r2SCAN+rVV10 gives a surface Ti atom (bonded to 3 N, and to 2 F of the adsorbate; 1.0 Å above the adsorbate-free surface's top heavy atom) beside reacted ClF3 (split into ClF2 (on Ti) and F (on Ti)) on fully NH-covered TiN(111), with NH on the N sites that continue the bulk lattice (θ = 1.08 nm⁻²) (remark: an idealized termination; other products may be lower) a shortest bond length Ti-N of 1.91 Å, a longest bond length Ti-N of 2.03 Å, a shortest bond length Ti-F (to the adsorbate) of 1.81 Å and a longest bond length Ti-F (to the adsorbate) of 1.98 Å.